DFT results

Experiment gives ScAl3 (Pm-3m) a = 4.106 Å (L12).
Task: estimate the AM05 result for L12 ScAl3 (Pm-3m).
Answer: cell length a 4.070 Å